DFT results

formula & space group & method & remark & mixing energy relative to Cs$_{2}$SBr$_{3}$I$_{3}$ and Rb$_{2}$SBr$_{3}$I$_{3}$ in the R3m structure [meV per atom] \\
\hline
rhombohedral CsRbSBr$_{3}$I$_{3}$ & R3m, rhombohedral & r2SCAN & doubtful: it includes the strain energy of another functional's geometry & 0.941 \\